First-principles data

Compound, Space group, System, Method, Remark, Result
monoclinic CdNaRbO2(001) surface, "C2/c, no. 15", 7.2 Å film, r²SCAN+D3(BJ)-ATM, -, electron affinity (EA) 2.12 eV
tetragonal GaAg2BaGe, "P4/nmm, no. 129", -, DFT-LDA, doubtful, density of states within about 0.2 eV of the Fermi energy 0.471 states/eV per atom
CoKCl3, -, "(10-10)-oriented slab, about 12 Å thick (on the ordered crystal's own axes), with Rb for the outermost K", r2SCAN meta-GGA, -, largest atomic spin magnetic moment 2.611 μB
tetragonal In5CrMg, "P4/mmm, no. 123", "substitutional Cu impurity at the Cr site (Cu_Cr), 1 in 4", r2SCAN meta-GGA, -, density of states within about 0.4 eV of the Fermi energy 0.380 states/eV per atom; spin polarization P close to the Fermi level -2.55 %; M_tot per cell 3.549 μB; largest atomic spin magnetic moment 3.694 μB
Ta3W3B4, Cm, -, r2SCAN meta-GGA, -, lattice constant a 8.553 Å; cell parameter along the b axis 8.612 Å; length of lattice vector c 3.252 Å
trigonal GaIrSrO6, "P312, no. 149", -, SevenNet-0 (machine-learned potential), -, bulk elastic modulus 84 GPa
MgBa2F6, -, "(100)-oriented slab, about 8 Å thick (on the ordered crystal's own axes), with Br for the outermost F", HSE06 hybrid DFT, -, electron affinity (EA) 1.87 eV
monoclinic La4CSe3, "P2/c, no. 13", "neutral antisite Se on the C sublattice (Se_C), 32-atom cell", DFT (PBEsol), -, density of states within about 0.4 eV of the Fermi energy 0.430 states/eV per atom
trigonal GaBaP2O8, "P-3, no. 147", -, TM, -, density of states within about 0.4 eV of the Fermi energy 0.661 states/eV per atom
rhombohedral Pd6Y2B(10-11) surface, "R-3m, no. 166", 9.7 Å film, HSE06 hybrid DFT, -, theoretical band gap 0.00 eV
monoclinic Cd3Mg2Se2Te3, "Cm, no. 8", "substitutional Br impurity at the Te site (Br_Te) (site 2 of 3), 1 in 9", r²SCAN+D3(BJ), -, theoretical max. energy gap near E_F 1.535 eV; theoretical energy gap between occupied and unoccupied states 0.000 eV
monoclinic BeP2 (beryllium diphosphide), "P21/c, no. 14", "(001) facet, 3.4 Å film", HSE06 hybrid DFT, -, ionisation energy 5.85 eV
rhombohedral Al2Mo4WTa, "R-3m, no. 166", "neutral Al-site vacancy (V_Al), 32-atom cell", OFR2, -, density of states within about 0.4 eV of the Fermi energy 0.640 states/eV per atom
monoclinic Ti3NbO8, "Cm, no. 8", "neutral O-site vacancy (V_O) (site 6 of 8), 36-atom cell, from the pure elements", DFT (PBEsol), -, E_form 5.28 eV
Zr7C3N4, C2/m, "S substituting for N (site 1 of 2), 1 in 12", r2SCAN meta-GGA, -, "lattice constant a 5.728 Å; cell parameter along the b axis 3.306 Å; length of lattice vector c 18.99 Å; doped-site bond distance d_avg, averaged over the 6 nearest neighbours 2.525 Å; ΔV_atom/V_atom 2.184 %"
Mg5STe3Se, Cm, -, TASK, -, electron band mass 0.46 m₀
rhombohedral RhCo3Y2, "R-3m, no. 166", -, DFT-LDA, not the ground state, density of states within about 0.4 eV of the Fermi energy 1.292 states/eV per atom; largest atomic spin magnetic moment 0.000 μB
tetragonal RuAsO4, "I41md, no. 109", -, WC, -, density of states within about 0.4 eV of the Fermi energy 0.391 states/eV per atom
hexagonal Ag2Pd3Y3, "P63/mcm, no. 193", "neutral antisite Ag on the Y sublattice (Ag_Y), 32-atom cell", HSE06 hybrid DFT, -, density of states within about 0.4 eV of the Fermi energy 0.461 states/eV per atom
tetragonal Ni4Pd4Pt, "I4/mmm, no. 139", "substitutional Co impurity at the Ni site (Co_Ni), 1 in 12", r²SCAN+rVV10, -, substitution energy -0.13 eV
tetragonal RhCaP(100) surface, "I41md, no. 109", 8.2 Å film, DFT-LDA, -, workfunction 3.12 eV
monoclinic Zr2Hf3S5Se5, "Cm, no. 8", -, PET-OMAD-S+D3(BJ) (machine-learned potential), -, heat of formation -1.51 eV atom⁻¹
tetragonal La4Ca3, "I4/mmm, no. 139", -, BLYP, -, heat of formation 0.00 eV atom⁻¹
triclinic GaIn4Mg2, "P1, no. 1", "substitutional Sn impurity at the In site (Sn_In) (site 8 of 8), 1 in 16", DFT (PBEsol), -, density of states within about 0.4 eV of the Fermi energy 0.405 states/eV per atom